Simulation summary

TaWMo (space group Amm2, orthorhombic), (010) slab, thickness t = 6.8 Å by r²SCAN → mean nearest-neighbour distance 2.725 Å, slab thickness d between the centres of the outermost atoms 4.478 Å, minimum atomic pair distance r_min 2.689 Å
Ta2C (ditantalum carbide) (space group Fd-3m, cubic), (001) slab, thickness t = 6.6 Å by GGA-PBE → mean nearest-neighbour distance 2.158 Å, slab thickness d between the centres of the outermost atoms 4.756 Å, minimum atomic pair distance r_min 2.120 Å
HfVTe4 (space group P2/m, monoclinic) by rev-vdW-DF2 → cell parameter a 6.552 Å, unit-cell edge length b 3.791 Å, unit-cell edge length c 6.613 Å, density ρ 7.481 g/cm3, mean nearest-neighbour distance 2.771 Å, interaxial angle β in the conventional cell 90.16 degrees
Mo3AlC2 MAX phase by LDA (remark: doubtful: it includes the strain energy of another functional's geometry) → enthalpy of formation -0.10 eV per atom
ordered Zn0.5Cd0.5Se (space group P-4m2, tetragonal) by PBE+D3(BJ) → K_0 30 GPa
Cd4As2S (space group P3m1, trigonal), (11-20) slab, thickness t = 4.4 Å by GGA-PBE → valence band maximum below the vacuum level 5.25 eV
InAlN2 (space group Pna21), (100) surface, 8.6 Å film by LAK → electron affinity 4.03 eV
Ga2Al2Se3S3 (space group Cm) by PET-OMAD-S (machine-learned potential) → average volume per atom 20.3 Å^3/atom
Pb2ZrRuO6 (space group I4/m, tetragonal) by GGA-PBEsol → magnetization M 0.20 μB per atom
ordered Ge1.5Si1.5N4 (space group R3, rhombohedral), neutral Ge on the Si site, vs. pure elements, 28 atoms/cell by GGA-PBEsol → E_form 2.32 eV
ordered Sn0.125Ge0.4375Si0.4375 (space group C2, monoclinic), neutral Ge vacancy (site 4 of 4), vs. pure elements, 32 atoms/cell by GGA-PBE (remark: doubtful: it includes the strain energy of another functional's geometry) → E_form 1.72 eV
thortveitite-type indium digermanate, (110) slab, thickness t = 16.0 Å by GGA-PBE → γ_surf 0.77 J m-2